Simulation summary

## TlIrTe2 (P-3m1, #164)
SevenNet-0 (machine-learned potential) results
elastic stiffness coefficient c44: 7.41 GPa
ν_VRH: 0.381
polycrystalline P-wave velocity: 2.250 km/s
transverse sound velocity v_t of the polycrystalline aggregate: 0.988 km/s
Debye temperature from elastic constants: 108.8 K

## RbMg4P2Sb (P4/mmm)
PET-OMat-S (machine-learned potential) results
elastic stiffness coefficient c44: 1.53 GPa
ν_VRH: 0.328

## Hf4SnC2As (P-6m2, #187)
MACE-MPA-0 (machine-learned potential) results
elastic stiffness coefficient c44: 112.9 GPa
ν_VRH: 0.256
polycrystalline P-wave velocity: 4.963 km/s
transverse sound velocity v_t of the polycrystalline aggregate: 2.843 km/s
Debye temperature from elastic constants: 368.3 K

## ordered Cd0.8Hg0.2S0.6Te0.4 (R3m, #160)
PBEsol results
elastic stiffness coefficient c44: 12.51 GPa
ν_VRH: 0.364
polycrystalline P-wave velocity: 3.457 km/s
transverse sound velocity v_t of the polycrystalline aggregate: 1.597 km/s
Debye temperature from elastic constants: 175.7 K

## Lu4SnN2S (P-6m2)
PET-MAD-S 1.6 (machine-learned potential) results
elastic stiffness coefficient c44: 88.44 GPa
ν_VRH: 0.219
polycrystalline P-wave velocity: 4.610 km/s
transverse sound velocity v_t of the polycrystalline aggregate: 2.764 km/s
Debye temperature from elastic constants: 349.2 K

## ordered GaP0.5As0.25Sb0.25 (I-4, #82)
GFN1-xTB (tight binding) results
elastic stiffness coefficient c44: 41.01 GPa
ν_VRH: 0.284
Vickers hardness (empirical model): 4.785 GPa
polycrystalline P-wave velocity: 4.780 km/s
transverse sound velocity v_t of the polycrystalline aggregate: 2.624 km/s
Debye temperature from elastic constants: 300.9 K

## ordered In0.4Ga0.6Sb (I-4m2, #119)
PBEsol results
elastic stiffness coefficient c44: 32.10 GPa
ν_VRH: 0.274
Vickers hardness (empirical model): 3.809 GPa
polycrystalline P-wave velocity: 3.793 km/s
transverse sound velocity v_t of the polycrystalline aggregate: 2.117 km/s
Debye temperature from elastic constants: 223.6 K

## MgScRh (I4mm)
HSE06 results
elastic stiffness coefficient c44: 61.87 GPa
ν_VRH: 0.245
polycrystalline P-wave velocity: 5.220 km/s
transverse sound velocity v_t of the polycrystalline aggregate: 3.033 km/s
Debye temperature from elastic constants: 379.8 K